With DFT-PBEsol, we obtain for ZrO2 (polar orthorhombic Pca2₁) doped with Y on 18.8% of the cation sublattice and charge-balanced by vacancies on 4.69% of O sites (at zero stress, single quasirandom Zr26Y6O61 supercell without domain walls, tensor axes: 1 long axis, 3 along P (P = 0 in fluorite)) (remark: not checked against measurements; the polar phase is strongly distorted; a more distorted form of the stress-free polar phase is lower) an elastic stiffness coefficient c44 (Voigt notation) of 60 GPa, an elastic stiffness coefficient c55 (Voigt notation) of 53 GPa and an elastic stiffness coefficient c66 (Voigt notation) of 71 GPa.

With r²SCAN+rVV10, we obtain for the reaction Ta-O + H2O → Ta-OH + H-O of one molecule with one Ta-O bond in Ta2O5 with an amorphous structure (one 1.81 Å bond taken as typical, in a 141° Ta–O–Ta linkage with 5 O on the attacked Ta and 2 Ta on the leaving-group O, reactant state with the molecule nearby) (remark: a learned potential made the glass; other bonds change too) a QTAIM charge of the attacked Ta center of 2.90 e, an atoms-in-molecules (AIM) net charge of the leaving oxygen of -1.14 e, a QTAIM charge of the molecule's O atom of -1.30 e and a Bader charge on the transferred H atom of 0.67 e.

With DFT-r2SCAN, we obtain for Si substituting for Mo at the Σ3 (111)[1-10] symmetric tilt grain boundary in bcc Mo (one Si atom per 0.17 nm² of GB area, tension normal to the GB at 0 K, lateral lattice parameters fixed, 30-site bicrystal, minimum width 4.5 Å, GB spacing 14 Å, strain relative to the length of the clean bicrystal) a distance between the Mo-Mo neighbours that the load stretches most (at 0% strain) of 3.00 Å and a radius of the largest empty sphere between nuclei at 0% strain of 2.1 Å.

Calculations on the reaction OH* + H2 → H* + H2O on Cu2O(100) surface bearing 5.6 bridging OH groups per nm², representing the native oxide of copper (1.43 nm² supercell, gas pressure 10 Pa) with transition-state theory on rev-vdW-DF2//r²SCAN+rVV10 (remark: r2SCAN+rVV10 missed its lab check on barriers) yield an Arrhenius E_a of the reaction from the adsorbed state at 250 °C of 1.04 eV, a log10(k/s⁻¹) from the adsorbed state at 250 °C of 0.5, a log10(k_−1/s⁻¹) for the reverse step at 250 °C of 10.2 and a log10 of the reactive sticking probability at 250 °C of -12.0.